## Hf2CoAl8 [Cmmm], In substituting for Al (site 1 of 3), 1 in 24
DFT (PBEsol) results
substitutional energy: 0.65 eV

## Pb4Sn2S5Se [Pm], Br substituting for S (site 1 of 5), 1 in 20
DFT-LDA results
remark: doubtful: it includes the strain energy of another functional's geometry
substitutional energy: -0.10 eV

## Pb6Se5Te [P-3m1], Bi substituting for Pb (site 1 of 3), 1 in 18
revTPSS results
remark: doubtful: it includes the strain energy of another functional's geometry
substitutional energy: 0.87 eV

## Ni₂MoSi₂ [P4/mbm], Sb on the Si site (Sb_Si), 1 out of 12
r2SCAN+SOC results
remark: doubtful: it includes the strain energy of another functional's geometry
substitutional energy: 2.67 eV

## Sn5SiGe6 [P1], Bi substituting for Sn (next to 3 Ge and 1 Sn), 1 in 10
rev-vdW-DF2 results
remark: doubtful: it includes the strain energy of another functional's geometry
substitutional energy: 0.53 eV

## AgNi₂Te₃ [P3̄m1], I on the Te site (I_Te), 1 out of 18
DFT (PBEsol) results
substitutional energy: -0.03 eV

## AgZr₂Se₄ [I4₁/amd], Sb on the Ag site (Sb_Ag), 1 out of 4
DFT (r2SCAN) results
substitutional energy: 2.54 eV

## AlMnV₄ [P4/mmm], Nb on the vanadium site (Nb_V) (next to 4 Al, 1 Mn and 9 V), 1 out of 16
PET-OMAD-S (machine-learned potential) results
remark: doubtful: it relaxed to a cell whose proportions differ from the given one's by over 8%
substitutional energy: 0.19 eV

## TiSn₂O₄ [P4₂/mbc], Ge on the Ti site (Ge_Ti), 1 out of 4
DFT (r2SCAN) results
substitutional energy: 4.87 eV

## GaPd₅Mn [P4/mmm], Ni on the Pd site (Ni_Pd) (12-fold site), 1 out of 20
DFT (PBEsol) results
substitutional energy: 0.51 eV

## Ta₄Hf₂C₅ [C2/m], N on the C site (N_C) (next to 6 Hf), 1 out of 15
PET-OMAD-S (machine-learned potential) results
substitutional energy: -1.95 eV

## Tl₂ScLaSe₄ [P2/m], Cd on the Sc site (Cd_Sc), 1 out of 4
r2SCAN+SOC results
remark: doubtful: it includes the strain energy of another functional's geometry
substitutional energy: 3.97 eV

## Bi₂O₂Te [I4/mmm], Ga on the Bi site (Ga_Bi), 1 out of 10
DFT (PBEsol) results
substitutional energy: 0.12 eV

## Pt₂Ge [P31m], Na on the Ge site (Na_Ge) (site 1 of 2), 1 out of 9
N12 results
remark: doubtful: it includes the strain energy of another functional's geometry
substitutional energy: 3.23 eV

## CoRh₇ [Fm3̄m], Ni on the Co site (Ni_Co), 1 out of 4
SevenNet-l3i5 (machine-learned potential) results
remark: not the ground state
substitutional energy: -0.02 eV

## tetragonal zircon VBiO₄ [I4₁/amd], Re on the vanadium site (Re_V), 1 out of 6
DFT (PBEsol) results
substitutional energy: 5.00 eV